Computed values

amorphous InGaZnO4 (cooled at 270 K/ps), O atom (neighbours Ga at 1.99 Å (which has 5 O), In at 2.07 Å (5 O), In at 2.07 Å (4 O); 3.12 Å from the defect) at an O vacancy holding one H (charge +1; as H on metal; the missing O was bonded to 2 In, 1 Ga and 1 Zn; nearest metals In at 2.0 Å, Zn at 2.2 Å, In at 2.8 Å, Ga at 3.3 Å and Ga at 3.5 Å) by HSE06 on r²SCAN geometries (remark: such values missed their lab check; a learned potential made the glass; includes a lasting rearrangement of the glass) -> ¹⁷O quadrupole coupling constant (C_Q) 5.66 MHz, quadrupole asymmetry parameter η 0.44
amorphous In-Ga-Zn-O (In:Ga:Zn = 2:1:3), O atom (bonded to 4 Zn; to 1 In and 3 Zn without the defect; 3.98 Å from the defect) at an O vacancy holding one H (charge +1; as H on metal; the missing O was bonded to 1 In and 2 Zn; nearest metals Zn at 2.0 Å, Zn at 2.2 Å, In at 2.5 Å, Zn at 3.0 Å and In at 3.1 Å) by DFT (r2SCAN) (remark: such values missed their lab check; a learned potential made the glass) -> ¹⁷O quadrupole coupling constant (C_Q) 3.50 MHz, quadrupole asymmetry parameter η 0.61
amorphous In-Ga-Zn-O (In:Ga:Zn = 5:1:3), O atom (bonded to 1 In, 1 Ga and 1 Zn; 3.73 Å from the defect) at interstitial H (charge -1; as a hydroxyl; nearest metals Zn at 2.4 Å, Zn at 2.5 Å, In at 2.5 Å, In at 2.9 Å and In at 3.3 Å) by LAK on r²SCAN geometries (remark: such values missed their lab check; a learned potential made the glass; it may ionize in a larger cell; metals trap two of the electrons, and in HSE06 such forms are almost never as stable as charge +1; includes a lasting rearrangement of the glass) -> ¹⁷O quadrupole coupling constant (C_Q) 4.76 MHz
amorphous In-Ga-Zn-O (In:Ga:Zn = 1:3:2), O atom (bonded to 1 In, 1 Ga and 1 Zn at 1.86 to 2.07 Å), defect-free, quenched sample 3 by DFT (r2SCAN) (remark: such values missed their lab check; a learned potential made the glass) -> ¹⁷O quadrupole coupling constant (C_Q) 5.97 MHz, quadrupole asymmetry parameter η 0.04
amorphous oxide of In and Zn in the atomic ratio 1:3, O atom (bonded to 2 In and 2 Zn; 3.36 Å from the defect) at an O vacancy (charge +2; the missing O was bonded to 2 In and 2 Zn; nearest metals In at 1.6 Å, Zn at 2.8 Å, In at 2.8 Å, Zn at 3.2 Å and Zn at 3.2 Å) by LAK on r²SCAN geometries (remark: such values missed their lab check; a learned potential made the glass; includes a lasting rearrangement of the glass) -> ¹⁷O quadrupole coupling constant (C_Q) -2.31 MHz
amorphous In-Ga oxide (In:Ga = 1:1), O atom (bonded to 2 In and 1 Ga at 1.88 to 2.09 Å), defect-free, quenched sample 1 by DFT (r2SCAN) (remark: such values missed their lab check; a learned potential made the glass; the sign means little, as η is near 1) -> ¹⁷O quadrupole coupling constant (C_Q) 4.98 MHz, quadrupole asymmetry parameter η 0.93
amorphous In-Ga-Zn oxide (In:Ga:Zn = 3:1:1), O atom (bonded to 1 In, 1 Ga and 1 Zn; 2.44 Å from the defect) at interstitial H (charge -1; as H on metal; nearest metals Ga at 1.7 Å, In at 1.8 Å, Zn at 2.7 Å, In at 3.2 Å and In at 3.3 Å) by DFT (r2SCAN) (remark: such values missed their lab check; a learned potential made the glass; usually not the lowest form at this charge) -> ¹⁷O quadrupole coupling constant (C_Q) 3.59 MHz, quadrupole asymmetry parameter η 0.43